First-principles data

Task: estimate the GGA-PBEsol result for Sr₂HfSnO₆ (space group C2/m, #12).
Answer: elastic Debye temperature 472.1 K

Q: What does r2SCAN0 give for SrO (space group Pm-3m)?
A: The calculated band gap is 5.37 eV.
Measurements on SrO (Fm-3m) find a band gap of 5.8 eV.

Q: What does EV93 give for LuScCu₂O₄ (space group P3̄m1, #164)?
A: The mean electronic relative permittivity is 5.338, the long-wavelength refractive index (mean over directions) is 2.310 and the birefringence (extraordinary less ordinary index) is -0.176.

Task: estimate the r2SCAN0 result for NaAlSe2 (space group R3m).
Answer: calculated band gap 3.41 eV